First-principles data

DFT (PBEsol) gives the band of the antisymmetric deformation of CH3 bonded to Si (4 modes per cell) at the reacting site after the step O-H* + SiMe3(NEt2) → O-SiMe2(NEt2)* + CH4 on alpha-cristobalite SiO2 (101) surface carrying 4.9 × 10¹⁴ single silanols/cm² (supercell cross-section 1.6 nm²) (remark: not checked against measurements; the product may have lower forms; rough, from few k-points) an absolute IR intensity A per cell (E ∥ surface, both directions summed) of 7.7 km/mol.